Cd4 Mg1 S3 Se2 (space group R3m) was studied in DFT (r2SCAN), where its electron effective mass equals 0.15 electron masses. Within DFT (r2SCAN), a neutral hafnium vacancy (VHf) (site 2 of 3) in Hf5 Nb1 Ru6 (space group Immm) (pure-element reservoirs, 24-atom supercell) is found to have a formation energy of 3.4 eV. Co1 Hf1 Ni4 (space group F-43m) was studied in PBEsol+SOC, where its density of states within about 0.4 eV of the Fermi level equals 1.297 states/eV per atom, its largest spin moment on one atom equals 1.508 μB and its largest orbital moment on one atom, in size equals 0.134 μB. Within DFT (r2SCAN), N1 Sb1 Ti2 (space group P6_3/mmc) is found to have a lattice constant a of 3.254 Å, a lattice constant c of 12.66 Å, a density of 6.625 g/cm³, a mean distance to the nearest neighbour of 2.313 Å and a shortest distance between two atoms of 2.129 Å. Within DFT (r2SCAN), an In1 Li2 Ni1(110) slab (space group F-43m) (10.8-Å-thick slab) is found to have a work function of 3.8 eV. Co2 Cu1 Ni1 (space group P3m1) was studied in SevenNet-0 (machine-learned potential), where its bulk modulus equals 150 GPa. Br1 Cd1 I5 In1 Rb1 (space group P1) was studied in DFT (r2SCAN), where its volume equals 44 Å³ per atom. The (10-10) surface of CePd2In (space group P63/mmc) (4.0 Å film) was studied in DFT (PBEsol), where its work function equals 3.4 eV. Within SOGGA11, a selenium substitutional on phosphorus (SeP) (site 1 of 4) in Al1 Ga5 P6 (space group Pmm2) (1/12 substitution) is found to have a substitution energy of 0.7 eV. Within hybrid DFT (HSE06), a palladium substitutional on platinum (PdPt) in Al4 Pt3 Rh1 (space group R3) (1/12 substitution) is found to have a density of states within about 0.4 eV of the Fermi level of 0.360 states/eV per atom. Within DFT (PBEsol), ordered Mo0.25W0.75Pt (space group Fmm2) is found to have a formation energy of -0.3 eV per atom. Al2 Co3 Ti1 (space group P4/mmm) was studied in DFT (PBEsol), where its transverse speed of sound in a polycrystal equals 3.664 km/s and its elastic Debye temperature equals 534.7 K. a Mo1 O6 Sc2(001) slab (space group P4_2/mnm) (9.3-Å-thick slab) was studied in HISS, where its theoretical band gap equals 3.8 eV. Au1 Nb2 (space group Fmmm) was studied in DFT (PBEsol), where its elastic Debye temperature equals 286.0 K. Within DFT (PBEsol), a neutral Ar interstitial in Cr2GaSe4 (space group Fd-3m) (28-atom cell) is found to have a density of states within about 0.4 eV of the Fermi level of 0.278 states/eV per atom, a spin polarisation near the Fermi level of 18.00 %, a net spin moment of the cell of 24.25 μB and a largest spin moment on one atom of 2.995 μB. Within r2SCAN+SOC, an yttrium substitutional on ruthenium (YRu) in Ru1 Sn2 (space group I4/mcm) (1/8 substitution) is found to have a density of states within about 0.4 eV of the Fermi level of 0.532 states/eV per atom.